Computed values

r²SCAN predicts that N_C (site 1 of 6) in SnSi5C6 [#156] (4.17% N) (remark: doubtful) has a total spin moment per cell of 0.457 Bohr magnetons and a maximum site-projected spin moment of 0.019 Bohr magnetons.

GGA-PBE gives Ge_As (site 1 of 2) in Ga2PAs [#160] (1 in 8) (remark: doubtful) a total spin moment per cell of 0.432 Bohr magnetons and a maximum site-projected spin moment of 0.039 Bohr magnetons.

PBE+D3(BJ) predicts that neutral V_Hg (site 5 of 6) in Hg6Se5Te [#156] (36-atom cell) (remark: doubtful) has a total spin moment per cell of 0.000 Bohr magnetons.

GGA-PBEsol predicts that Zr_Sc in ScAlSb2 [#160] (1 in 7) (remark: doubtful) has a total spin moment per cell of 0.238 Bohr magnetons and a maximum site-projected spin moment of 0.087 Bohr magnetons.

DFT-LDA gives a neutral Cd vacancy (next to 4 Se) in Cd2SeS [P-4m2] (24-atom cell) (remark: doubtful) a total spin moment per cell of 0.289 Bohr magnetons and a maximum site-projected spin moment of 0.055 Bohr magnetons.

r²SCAN gives neutral Mn_i in Rb3Mn2Cl7 [#139] (24-atom cell) a total spin moment per cell of 23 Bohr magnetons and a maximum site-projected spin moment of 4.462 Bohr magnetons.

GGA-PBEsol predicts that Bi substituting for Zr in ZrO2 [Ccce] (under +2% of biaxial strain in the (110) plane, 1 in 8) has a total spin moment per cell of 1 Bohr magnetons and a maximum site-projected spin moment of 0.170 Bohr magnetons.

DFT-LDA gives Hg_Ga (site 1 of 4) in InGa4As5 [#160] (1 in 16) (remark: doubtful) a total spin moment per cell of 0.001 Bohr magnetons and a maximum site-projected spin moment of 0.000 Bohr magnetons.

DFT-LDA gives neutral C_i in nevskite (BiSe) (36-atom cell) (remark: doubtful: the moment doesn't fit the electron count, so bands are partly filled on this k-mesh) a total spin moment per cell of 1.329 Bohr magnetons and a maximum site-projected spin moment of 0.452 Bohr magnetons.

r²SCAN gives Sb substituting for Ge (site 1 of 2) in HfZrGe2O8 [I-4m2] (1 in 6) a total spin moment per cell of 1 Bohr magnetons and a maximum site-projected spin moment of 0.195 Bohr magnetons.

HSE predicts that As substituting for S (site 3 of 3) in a sheet of Hf4ZrS10 (10% As) (remark: doubtful) has a total spin moment per cell of 0.111 Bohr magnetons and a maximum site-projected spin moment of 0.035 Bohr magnetons.

DFT-LDA predicts that a neutral As vacancy (next to 1 B) in AlBAs2 [R3m] (28-atom cell) has a total spin moment per cell of 0.926 Bohr magnetons and a maximum site-projected spin moment of 0.092 Bohr magnetons.

mBJ predicts that Cu_Zn in Mg3ZnO4 [#221] (1 in 4) (remark: doubtful) has a total spin moment per cell of 1 Bohr magnetons and a maximum site-projected spin moment of 0.705 Bohr magnetons.

BLYP predicts that S substituting for N (next to 1 Al and 4 Sc) in ScAl2N3 [P-3m1] (1 in 18) (remark: doubtful: the moment doesn't fit the electron count, so bands are partly filled on this k-mesh) has a total spin moment per cell of 0.747 Bohr magnetons and a maximum site-projected spin moment of 0.114 Bohr magnetons.

PBE+D3(BJ) gives Br_S (site 2 of 4) in Mo3VS8 [#187] (4.17% Br) a total spin moment per cell of 0.001 Bohr magnetons and a maximum site-projected spin moment of 0.000 Bohr magnetons.

DFT-LDA gives neutral V_Al (site 3 of 3) in GaAl3P3As [#25] (32-atom cell) (remark: doubtful: the cell, or its vacuum, may be too small for this result) a total spin moment per cell of 0.925 Bohr magnetons and a maximum site-projected spin moment of 0.303 Bohr magnetons.

r2SCAN+D4 predicts that I substituting for Se (next to 3 Bi) in a sheet of Bi3SbSe3Te3 (1 in 6) (remark: doubtful) has a total spin moment per cell of 0.333 Bohr magnetons and a maximum site-projected spin moment of 0.028 Bohr magnetons.

GGA-PBE gives Ca_Na (13-fold site) in Na2BaSi4 [#46] (1 in 8) (remark: doubtful) a total spin moment per cell of 0.098 Bohr magnetons and a maximum site-projected spin moment of 0.004 Bohr magnetons.

PBE+D3 predicts that neutral V_Cd (site 2 of 6) in Cd6SSe5 [#156] (36-atom cell) (remark: doubtful: the moment doesn't fit the electron count, so bands are partly filled on this k-mesh) has a total spin moment per cell of 0.821 Bohr magnetons and a maximum site-projected spin moment of 0.127 Bohr magnetons.

GGA-PBEsol predicts that neutral B_i in B4NP3 [#25] (32-atom cell) (remark: doubtful: the moment doesn't fit the electron count, so bands are partly filled on this k-mesh) has a total spin moment per cell of 0.879 Bohr magnetons and a maximum site-projected spin moment of 0.222 Bohr magnetons.

GGA-PBE predicts that Bi substituting for Sn in rock-salt SnSe [Fm-3m] (1 in 16) (remark: doubtful) has a total spin moment per cell of 0.135 Bohr magnetons and a maximum site-projected spin moment of 0.024 Bohr magnetons.

rVV10 predicts that a neutral As vacancy in AsSbSe3 [Pnma] (40-atom cell) (remark: doubtful: the moment doesn't fit the electron count, so bands are partly filled on this k-mesh) has a total spin moment per cell of 0.685 Bohr magnetons and a maximum site-projected spin moment of 0.123 Bohr magnetons.

PBE+D3 predicts that Sb_S in Zn2SSe [#160] (1 in 7) has a total spin moment per cell of 1 Bohr magnetons and a maximum site-projected spin moment of 0.510 Bohr magnetons.

r²SCAN predicts that neutral V_Pb in PbCl2 [#225] (24-atom cell) (remark: doubtful: the moment doesn't fit the electron count, so bands are partly filled on this k-mesh) has a total spin moment per cell of 1.777 Bohr magnetons and a maximum site-projected spin moment of 0.120 Bohr magnetons.

GGA-PBEsol predicts that Sb_Te in Cd3TeS2 [#8] (1 in 6) (remark: doubtful) has a total spin moment per cell of 0.257 Bohr magnetons and a maximum site-projected spin moment of 0.050 Bohr magnetons.

GGA-PBEsol gives Hg_Ga in a sheet of InGaTe2 (1 in 9) (remark: doubtful) a total spin moment per cell of 0.500 Bohr magnetons and a maximum site-projected spin moment of 0.029 Bohr magnetons.

BLYP predicts that neutral Sr_i in BaSrHf2O6 [#65] (30-atom cell) (remark: doubtful) has a total spin moment per cell of 0.000 Bohr magnetons.

TASK predicts that neutral P_i in WZ InP (36-atom cell) has a total spin moment per cell of 1 Bohr magnetons and a maximum site-projected spin moment of 0.160 Bohr magnetons.

GGA-PBE gives N_O (site 2 of 2) in GeSiO4 [#20] (12.5% N) a total spin moment per cell of 1 Bohr magnetons.

GGA-PBEsol predicts that neutral V_Sn in rutile SnO2 [#136] (24-atom cell) (remark: doubtful: the moment doesn't fit the electron count, so bands are partly filled on this k-mesh) has a total spin moment per cell of 2.679 Bohr magnetons and a maximum site-projected spin moment of 0.385 Bohr magnetons.

vdW-DF-cx gives Mo substituting for V in Na3VO4 [I-42m] (1 in 4) a total spin moment per cell of 1 Bohr magnetons and a maximum site-projected spin moment of 0.585 Bohr magnetons.

GGA-PBE gives S_Cl in MgCl2 [#136] (under -1% of biaxial strain in the (001) plane, 1 in 16) a total spin moment per cell of 1 Bohr magnetons and a maximum site-projected spin moment of 0.517 Bohr magnetons.